Simulation summary

crystal; space group; functional; result
Sc2TaC2N; P-3m1; DFT (r2SCAN); magnetization M 0.00 Bohr magnetons per atom
Ni7Pt4Zn2In3N2; P4/mmm; DFT (r2SCAN); "density 12.16 g cm⁻³; energy relative to competing phases 52 meV atom⁻¹; E_coh 4.44 eV/atom; density of states at the Fermi level 0.48 per eV per atom"